Calculated properties

We ran optB88-vdW on monoclinic Cu2S3Se3V2 [#6] (ε_[001] = +1.5%, uniaxial) and found that its average DOS within approximately ±0.2 eV of the Fermi level is 0.592 states/eV per atom.